First-principles data

According to CHGNet 0.3.0 (machine-learned potential), ordered Ta0.5Nb0.5VO4 in P-1 (remark: doubtful: the cell and its end members may not have kept one structure) has a ΔE_mix vs. C2/m TaNb3O8 and C2/m TaV3O8 of -103.2 meV atom⁻¹.